DFT results

a-InGaZnO4 obtained at a quenching rate of 270 K ps⁻¹, O atom (bonded to 2 In and 1 Ga; 3.71 Å from the defect) at interstitial H (charge +1; as a hydroxyl; nearest metals Zn at 2.2 Å, Ga at 2.4 Å, Zn at 2.6 Å, Zn at 2.7 Å and In at 2.7 Å) by LAK on r2SCAN geometries (remark: such values missed their lab check; a learned potential made the glass) -> oxygen-17 quadrupolar coupling C_Q 4.55 MHz